- splitting of RuCl₂(CO)₃* into RuCl₂(CO)₂* and CO* on the (0001) face of ruthenium with preadsorbed chlorine at 3.9 × 10¹⁴ cm⁻², 1.02 nm² of surface per periodic cell: optB88-vdW//rev-vdW-DF2 (remark: the same calculation in rev-vdW-DF2 missed its lab check on clean surfaces' barriers; the saddle has no imaginary mode on a rigid slab; the layer rearranges into a higher form than its reference, and a lower one may exist; any barrier to entering the layer is left out) apparent activation barrier, referenced to the gas-phase reactant -3.78 eV
- the reaction CoCp(CO)2* → Co(CO)2* + (Cp)* on Co/Si-terminated CoSi(100) precovered with 1.9 (Cp) per nm², 1.56 nm² cell: rev-vdW-DF2 (remark: the barrier may be far too high, as the path may not begin at the reactant's lowest pose) d(Co–C) at the transition state for the bond being cleaved 2.71 Å, imaginary frequency of the transition state (magnitude, rigid slab) 59 cm-1, transition-state net Bader charge of the adsorbate -1.05 e, change in forward activation energy on including zero-point energy -0.10 eV
- reconstructed a-HfO₂ surface with F, recoil ejection of HfF4 from the surface, collective kick of the HfF₄ unit (shared ligands in) along the surface normal, outward, 2 Hf–O and 3 F–Hf bonds to the surface, Hf at −1.90 Å relative to the highest atom, 1.19 nm² cell, 0 K: r2SCAN (remark: a learned potential made the glass) mean d_Hf-O to the surface prior to the kick 2.02 Å, mean d_F-Hf to the surface prior to the kick 2.08 Å, average intra-group Hf-F bond length before the kick 2.07 Å, sum of Bader charges over the group's atoms prior to recoil -0.20 e, q_Bader of the kicked Hf (before the kick) 2.71 e, average Bader charge on the bonded Hf neighbours prior to recoil 2.67 e
- 4H-SiC (space group P63mc), Ti on Si's site next to interstitial N, 4H polytype, charge 0, spin 1/2, on the quasi-cubic site of Si, about Cs symmetry, nucleus: Ti with 1 N at 1.92 Å and 4 C at 2.01 to 2.06 Å, part of the defect, 1.92 Å from the atom with the most spin: r2SCAN on HSE06 geometries (remark: transition-metal guests' couplings missed their lab check; in a test radical the isotropic part was over 25% off the all-electron value) A_iso(⁴⁷Ti) 4.08 MHz, ⁴⁷Ti anisotropic hyperfine coupling b (A∥ = a + 2b) 0.62 MHz
- monoclinic zirconium(IV) oxide, substitutional Ru impurity at the Zr site (Ru_Zr), charge +1, spin 3/2, about C1 symmetry, nucleus: Zr with 7 O at 2.04 to 2.25 Å, 3.2 Å from the atom with the most spin: r2SCAN on HSE06 geometries (remark: hardly checked against measurements for such a metal; the isotropic part is numerically unsure by about 3 MHz; the isotropic part lacks core polarization; in a test radical the isotropic part was over 25% off the all-electron value) isotropic component of the ⁹¹Zr hyperfine tensor -6.72 MHz
- α-cristobalite SiO2(101) with 4.9 single silanols per nm², band of the O-H stretch of hydrogen-bonded OH bonded to In and Si (one mode per cell) at the reacting site after the step In-O-H* + HfCl4 → In-O-HfCl3* + HCl (earlier: InMe3 binds at O-H and loses Me as CH4, then H2O replaces the grafted group's Me with OH, releasing CH4 (twice)), 1.6 nm² cell: rev-vdW-DF2 (remark: such values missed their lab check in r2SCAN+rVV10; the product may have lower forms) harmonic frequency 3095 cm-1
- zircon-type hafnium(IV) silicate, substitutional Cu impurity at the Hf site (Cu_Hf): DD-RSH-CAM (remark: this method missed its lab check) highest stable charge state 1 e, lowest stable defect charge state -3 e
- sigma-9 (114)[1-10] symmetric tilt grain boundary in bcc Mo containing Na, Γ = 1/0.84 atoms/nm²: r2SCAN (remark: not checked against measurements) free surface segregation energy E_seg (bulk Mo substitutional reference, most stable site on either fracture surface, exothermic negative) -4.23 eV
- β-trisilicon tetranitride, vacancy–Hf defect pair (V_N–Hf_Si), N site in a shell of 3 Si, mean radius 1.73 Å, charge states -1 and -2 with net moments of 0 μB and 1 μB respectively, the -2 state being metastable: r2SCAN (remark: this method missed its lab check) (-1/-2) level relative to the valence band maximum 4.35 eV, (-1/-2) level's depth below the conduction band minimum 0.64 eV
- amorphous In-Zn-O with In:Zn = 1:5, O atom (bonded to 1 In and 3 Zn; 2.77 Å from the defect) at interstitial H (charge +1; as a hydroxyl; nearest metals Zn at 2.3 Å, Zn at 2.4 Å, Zn at 2.5 Å, Zn at 2.6 Å and Zn at 3.1 Å): r2SCAN (remark: such values missed their lab check; a learned potential made the glass) ¹⁷O quadrupole coupling C_Q (eQV_zz/h) 2.02 MHz, asymmetry parameter η of the electric field gradient tensor 0.48
- B4 zinc monoxide, Mg–Cu defect pair (Mg_Zn–Cu_Zn), charge +1, spin 1, about C1 symmetry, nucleus: Zn with 4 O at 1.95 to 2.04 Å, 3.31 Å from the atom with the most spin: DD-PBE0 on HSE06 geometries eQV_zz/h (⁶⁷Zn) 12.3 MHz, atomic spin population (Voronoi partitioning) 0.003 electrons
- oxygen interstitial in low-density a-InGaZnO₄ with a density of 5.53 g cm⁻³, at a site where it rests at charge 0 as a peroxide ion, with O bonded to Zn at 1.89 Å, In at 2.10 Å, and O bonded to Ga at 1.88 Å, Zn at 2.13 Å: r2SCAN (remark: a learned potential made the glass; not checked against measurements, and a related check on crystals missed; a single hole may be bound too weakly; one site in one model; the holes would rather be in the valence band) (0/-1) level's depth below the conduction band minimum 1.35 eV, (0/-1) level relative to the valence band maximum -0.10 eV
- V2AlC (space group P63/mmc), Au on Al's site: RPBE on r2SCAN geometries (remark: not checked against measurements) Au impurity formation energy, referenced to bulk Au and bulk Al 0.39 eV
- amorphous Ga-Zn-O with Ga:Zn = 1:5, Zn atom (bonded to 4 O; 3.07 Å from the defect) at interstitial H (charge -1; as H on metal; nearest metals Zn at 1.6 Å, Zn at 1.7 Å, Zn at 2.4 Å, Zn at 2.4 Å and Zn at 3.0 Å): LAK on r2SCAN geometries (remark: such values missed their lab check; a learned potential made the glass; usually not the lowest form at this charge) C_Q (e²qQ/h) of ⁶⁷Zn -19.7 MHz
- tetragonal (P42/nmc) ZrO2 with Y on 12.5% of the cation sites and compensating vacancies on 3.12% of the O sites, clamped to the polar phase's (111) plane at 0% biaxial strain, in its own lowest orientation, one quasi-random Zr28Y4O62 cell: r2SCAN (remark: the same calculation in r2SCAN+rVV10 missed its lab check; a more distorted form of the stress-free polar phase is lower) energy difference from the polar Pca2_1 film, E − E_film(Pca2_1) -38.5 meV per formula unit
- wurtzite aluminium nitride, vacancy–Hf defect pair (V_Al–Hf_Al), charge +1, spin 3/2, about Cs symmetry, nucleus: N with 2 Al at 1.84 Å and 1 Hf at 1.96 Å, 3.27 Å from the atom with the most spin: r2SCAN on HSE06 geometries (remark: the ground state is unsure; in a test radical the isotropic part was over 25% off the all-electron value) isotropic part of the nitrogen-14 hyperfine tensor 7.76 MHz, dipolar hyperfine coupling T of ¹⁴N (A∥ = A_iso + 2T) 2.93 MHz
- B3-type GaN with Nd at 25% cation-site occupancy, relaxed lattice parameters and positions (zero stress), one Ga₃₆Nd₁₂N₄₈ SQS, no configurational averaging: r2SCAN+rVV10 (remark: the same calculation in HSE06 missed its lab check; 4f levels left out) computed bandgap (counting any defect levels) 1.74 eV
- (010)-oriented monoclinic HfO₂ between two (001)-oriented TiN electrodes with O added at an areal density of 7.5 nm⁻², added O atom (bonded to 5 Ti at 2.09 to 2.23 Å; 2.4 Å into the electrode from the electrode's outer plane) at interstitial O (2.4 Å into the electrode from the electrode's outer plane) in a stack: LAK ΔSCF on r2SCAN geometries (remark: atoms' shifts narrowly missed their lab check; one small model of the interface; includes a wider rearrangement of the stack; the shift's zero is unsure by a few tenths of an eV; includes this model's interface dipole) O 1s core-level shift relative to the mean binding energy 3 to 5.5 Å from the metal in defect-free monoclinic HfO₂(010) 0.24 eV
- the reaction TiCpCl3* → TiCpCl2* + Cl* on Al-terminated Al3Ti(110) precovered with 5.0 C2H5 per nm², 1.4 nm² cell: harmonic transition-state theory on optB88-vdW//rev-vdW-DF2 (remark: the same calculation in rev-vdW-DF2 missed its lab check on clean surfaces' barriers; the program warned about an electronic state; the layer rearranges into a higher form than its reference, and a lower one may exist; may be too fast, as any rise to the separated fragments isn't counted) lg(k_fwd/s⁻¹) at 200 °C 6.4, lg(k_fwd/s⁻¹) at 300 °C 7.6, lg(k_fwd/s⁻¹) at 400 °C 8.4, log10 γ (reaction probability per gas-phase collision with the surface, no blocking by the layer, 300 °C) -4.5
- amorphous Ga-Zn-O with Ga:Zn = 2:1, O atom (bonded to 2 Ga and 1 Zn; 3.23 Å from the defect) at an O vacancy (charge 0; the missing O was bonded to 2 Ga and 1 Zn; nearest metals Zn at 1.5 Å, Ga at 1.6 Å, Ga at 1.8 Å, Ga at 3.1 Å and Ga at 3.3 Å): LAK on r2SCAN geometries (remark: such values missed their lab check; a learned potential made the glass) ¹⁷O quadrupole coupling C_Q (eQV_zz/h) 4.61 MHz
- an extra Mo atom in amorphous ZrO2, charge +3, Fermi level at mid-gap, mean over cells' lowest sites: DD-PBE0 on r2SCAN geometries (remark: not checked against measurements; a learned potential made the glass) solution energy (atomic Mo reference) -6.29 eV
- Si₂H₆ adsorbed on the O-precovered (12.9 nm⁻²), Si-terminated (112) surface of tetragonal WSi₂, 1.24 nm² of surface per periodic cell: rev-vdW-DF2 (remark: this method missed its lab check on clean surfaces; the surface itself rearranges; may include a further rebuilding of the surface) energy of adsorption (negative = exothermic) -0.61 eV
- layered hexagonal AlN co-doped with 8.33 cat% Li and 8.33 cat% V, held flat, relaxed lattice parameters and positions (zero stress), one Al₄₀Li₄V₄N₄₈ SQS, no configurational averaging: r2SCAN (remark: not checked against measurements) cell length a 3.301 Å, unit-cell dimension along the c axis 4.172 Å
- HfZrO₄ (hafnium zirconate) (space group Pc), Ta–Mg defect pair (Ta_Hf–Mg_Hf), polar orthorhombic phase, Hf and Zr in alternate (001) planes, charge -2, spin 1/2, about C1 symmetry, nucleus: O with 1 Ta at 2.12 Å, 2 Zr at 2.15 to 2.23 Å and 1 Hf at 2.25 Å, 2.12 Å from the atom with the most spin: HSE06 isotropic part of the ¹⁷O hyperfine tensor 1.28 MHz, ¹⁷O anisotropic hfi parameter (A∥ − a)/2 -3.50 MHz, nuclear quadrupole coupling constant of ¹⁷O 0.87 MHz, ηQ 0.82, atomic spin population (Voronoi partitioning) 0.040 electrons, atomic p spin population ρp (PAW sphere) 0.006 electrons